{"formula": "TiN(111) with a mixed O/OH termination (O:OH = 2:1) filling all sites of the next N layer", "case": "surface Ti atom (bonded to 2 O and 3 N, and to N of the adsorbate; 1.0 Å below the adsorbate-free surface's top heavy atom; one of 2 alike) beside adsorbed atomic N, areal coverage of 1.08 per square nanometer", "xc": "RPBE ΔSCF on r2SCAN+rVV10 geometries", "remark": "its lab check passed, but had no case like this; an idealized termination; a bond of the surface opens", "Ti 2p3/2 relative binding energy (substrate line set to zero) [eV]": 0.56}
{"formula": "pristine C54 TiSi2(001)", "case": "surface Ti atom (bonded to 8 Si, and to O of the adsorbate; level with the adsorbate-free surface's top heavy atom) beside intact adsorbed H2O2, areal coverage of 0.64 per square nanometer", "xc": "PBEsol ΔSCF on r2SCAN+rVV10 geometries", "remark": "its lab check passed, but had no case like this; the thin slab distorts; the surface is metastable, as it has a lower form; at best metastable, as a reacted form is lower", "Ti 2p3/2 relative binding energy (substrate line set to zero) [eV]": 0.57}